First-principles data

We ran ωB97M-V/SMD//B3LYP-D4 with 12 explicit outer waters on the ionization equilibrium [Cu(NH₃)(H₂O)₂]⁺ ⇌ H⁺ + [Cu(NH₃)(OH)] + H₂O in aqueous media (remark: this method missed its lab check; the method's mean absolute error on like measurements is 1.6 log units) and found that its pK_a at 25 °C is 6.7 and its Δ_rG° at 25 °C is 38.5 kJ mol⁻¹. We ran r2SCAN on a recoiling Ge atom in SiGe (F-43m) (bonded to 4 Si, 144-atom cell at 0 K, kicked along [0.32 -0.48 1], 26° from pointing at a bonded neighbour, on a line that passes 1.1 Å from the Si atom 2.2 Å ahead, one trajectory after a recoil of 17.2 eV) (remark: not checked against measurements) and found that its excess potential energy ΔE_pot over the pristine lattice at the trajectory's highest-energy snapshot is 14.96 eV. We ran ωB97X-D3(BJ) on gaseous LuH⁺ (doublet, cation of: lutetium monohydride) and found that its zero-point energy correction is 0.108 eV and its harmonic wave number ν̃_harm is 1737 cm-1. We ran PBEsol on rescaled r²SCAN geometries (VASP) on one Si atom replacing one C atom at the (0001)-plane stacking fault SF(4,1) in SiC (P6₃mc, #186) (4H, Zhdanov notation read toward the Si face, charge state 0, relative to the same defect on the bulk cubic site) (remark: not checked against measurements) and found that its relative energy of the site in a cubic-stacked layer 0.3 Å from the fault centre towards the anion-terminated face is 0.026 eV and its site energy at 2.2 Å from the fault center toward the cation face (cubic stacking) is -0.006 eV.